Computed values

At the r²SCAN level, an O atom (bonded to 1 In and 2 Zn; 3.10 Å from the defect) at an O vacancy holding two H (charge 0; as two H on metals; the missing O was bonded to 2 In and 2 Zn; nearest metals Zn at 1.8 Å, In at 2.2 Å, In at 2.4 Å, Zn at 3.0 Å and Ga at 3.4 Å) in amorphous phase of In-Ga-Zn-O with 1:1:2 cation stoichiometry (remark: such values missed their lab check; a learned potential made the glass) shows a ¹⁷O quadrupolar coupling constant C_Q of 4.60 MHz and an EFG asymmetry parameter η of 0.16.
At the r²SCAN level, an O atom (bonded to 4 Zn at 1.95 to 2.02 Å) in amorphous gallium zinc oxide with an atomic Ga:Zn ratio of 1:2 (quenched structure 2, no defects) (remark: such values missed their lab check; a learned potential made the glass) shows a ¹⁷O quadrupolar coupling constant C_Q of 3.98 MHz and an EFG asymmetry parameter η of 0.44.
According to LAK on r2SCAN geometries, an O atom (bonded to 2 Ga and 2 Zn; 3.24 Å from the defect) at an O vacancy (charge 0; the missing O was bonded to 2 Ga and 1 Zn; nearest metals Zn at 1.4 Å, Ga at 1.6 Å, Ga at 2.6 Å, Ga at 3.2 Å and Zn at 3.5 Å) in InGaZnO4 (amorphous, quench rate = 3 K/ps) (remark: such values missed their lab check; a learned potential made the glass) has a ¹⁷O quadrupolar coupling constant C_Q of -2.53 MHz.
At the HSE06 on r2SCAN geometries level, an O atom (bonded to 2 Ga and 1 Zn at 1.81 to 2.02 Å) in amorphous phase of In-Ga-Zn-O with 1:3:6 cation stoichiometry (quenched structure 1, no defects) (remark: such values missed their lab check; a learned potential made the glass; the sign means little, as η is near 1) shows a ¹⁷O quadrupolar coupling constant C_Q of -4.27 MHz.
According to LAK on r2SCAN geometries, an O atom (of a hydroxyl; neighbours Zn at 2.02 Å (which has 4 O), Zn at 2.14 Å (3 O), In at 2.16 Å (5 O); H at 0.984 Å; 0.98 Å from the defect) at interstitial H (charge -1; as a hydroxyl; nearest metals Ga at 2.5 Å, Zn at 2.6 Å, Zn at 2.6 Å, In at 2.6 Å and Zn at 2.7 Å) in amorphous phase of In-Ga-Zn-O with 1:1:4 cation stoichiometry (remark: such values missed their lab check; a learned potential made the glass; it may ionize in a larger cell; metals trap two of the electrons, and in HSE06 such forms are almost never as stable as charge +1) has a ¹⁷O quadrupolar coupling constant C_Q of -5.79 MHz and an EFG asymmetry parameter η of 0.57.
According to LAK on r2SCAN geometries, an O atom (bonded to 2 In and 2 Zn at 1.99 to 2.17 Å) in amorphous phase of In-Ga-Zn-O with 5:1:3 cation stoichiometry (quenched structure 1, no defects) (remark: such values missed their lab check; a learned potential made the glass) has a ¹⁷O quadrupolar coupling constant C_Q of -3.85 MHz.
At the LAK on r2SCAN geometries level, an O atom (of a hydroxyl; neighbours In at 2.12 Å (which has 6 O), In at 2.27 Å (5 O), In at 2.31 Å (6 O); H at 1.002 Å; 1.0 Å from the defect) at interstitial H (charge +1; as a hydroxyl; nearest metals In at 2.7 Å, In at 2.7 Å, In at 2.8 Å, In at 2.8 Å and In at 2.9 Å) in amorphous phase of In-Ga-Zn-O with 10:1:1 cation stoichiometry (remark: such values missed their lab check; a learned potential made the glass) shows a ¹⁷O quadrupolar coupling constant C_Q of -4.17 MHz and an EFG asymmetry parameter η of 0.23.
At the r2SCAN with semicore states level, an O atom (bonded to 1 Ga and 3 Zn at 1.87 to 2.08 Å) in amorphous gallium zinc oxide with an atomic Ga:Zn ratio of 1:5 (quenched structure 1, no defects) (remark: such values missed their lab check; a learned potential made the glass) shows a ¹⁷O quadrupolar coupling constant C_Q of -3.06 MHz.
At the HSE06 on r2SCAN geometries level, an O atom (bonded to 4 Zn at 1.89 to 2.14 Å) in amorphous In-Ga-Zn oxide (In:Ga:Zn = 5:1:6) (defect-free, quenched sample 1) (remark: such values missed their lab check; a learned potential made the glass) shows a ¹⁷O quadrupolar coupling constant C_Q of -2.83 MHz.
According to LAK on r2SCAN geometries, an O atom (bonded to 2 In and 1 Ga at 1.80 to 2.10 Å) in amorphous In-Ga-Zn oxide (In:Ga:Zn = 2:2:1) (defect-free, quenched sample 2) (remark: such values missed their lab check; a learned potential made the glass) has a ¹⁷O quadrupolar coupling constant C_Q of 4.87 MHz.
According to HSE06 on r2SCAN geometries, an O atom (bonded to 2 In, 1 Ga and 1 Zn; 2.81 Å from the defect) at interstitial H (charge -1; as a hydroxyl; nearest metals Zn at 2.7 Å, Ga at 2.7 Å, Zn at 2.7 Å, In at 2.8 Å and In at 3.0 Å) in amorphous phase of In-Ga-Zn-O with 4:2:3 cation stoichiometry (remark: such values missed their lab check; a learned potential made the glass; metals trap two of the electrons, and in HSE06 such forms are almost never as stable as charge +1; includes a lasting rearrangement of the glass) has a ¹⁷O quadrupolar coupling constant C_Q of 2.57 MHz.
According to LAK on r2SCAN geometries, an O atom (bonded to 2 In and 1 Zn at 1.92 to 2.15 Å) in amorphous indium zinc oxide with an atomic In:Zn ratio of 1:3 (quenched structure 1, no defects) (remark: such values missed their lab check; a learned potential made the glass) has a ¹⁷O quadrupolar coupling constant C_Q of 3.26 MHz.
At the r²SCAN level, an O atom (bonded to 3 In; 3.83 Å from the defect) at interstitial H (charge -1; as a hydroxyl; nearest metals In at 2.6 Å, Zn at 2.6 Å, In at 2.6 Å, In at 2.6 Å and Zn at 2.7 Å) in amorphous phase of In-Ga-Zn-O with 2:1:1 cation stoichiometry (remark: such values missed their lab check; a learned potential made the glass; it may ionize in a larger cell; metals trap two of the electrons, and in HSE06 such forms are almost never as stable as charge +1) shows a ¹⁷O quadrupolar coupling constant C_Q of 4.31 MHz and an EFG asymmetry parameter η of 0.25.
At the LAK on r2SCAN geometries level, an O atom (bonded to 2 Ga and 1 Zn at 1.83 to 2.06 Å) in amorphous phase of In-Ga-Zn-O with 1:4:1 cation stoichiometry (quenched structure 1, no defects) (remark: such values missed their lab check; a learned potential made the glass) shows a ¹⁷O quadrupolar coupling constant C_Q of 3.89 MHz.
According to LAK on r2SCAN geometries, an O atom (bonded to 1 In, 1 Ga and 2 Zn; 3.94 Å from the defect) at interstitial H (charge -1; as H on metal; nearest metals Zn at 1.8 Å, In at 1.9 Å, Zn at 2.5 Å, In at 2.7 Å and Ga at 3.3 Å) in amorphous phase of In-Ga-Zn-O with 3:1:2 cation stoichiometry (remark: such values missed their lab check; a learned potential made the glass; usually not the lowest form at this charge; includes a lasting rearrangement of the glass; the sign means little, as η is near 1) has a ¹⁷O quadrupolar coupling constant C_Q of 1.89 MHz.
According to LAK on r2SCAN geometries, an O atom (bonded to 1 Ga and 3 Zn; 2.68 Å from the defect) at an O vacancy holding one H (charge -1; as H on metal; the missing O was bonded to 3 Ga; nearest metals Ga at 1.8 Å, Ga at 1.9 Å, Ga at 2.3 Å, Zn at 3.1 Å and Zn at 3.2 Å) in amorphous gallium zinc oxide with an atomic Ga:Zn ratio of 1:1 (remark: such values missed their lab check; a learned potential made the glass; metals trap two of the electrons, and in HSE06 such forms are almost never as stable as charge +1) has a ¹⁷O quadrupolar coupling constant C_Q of 2.43 MHz.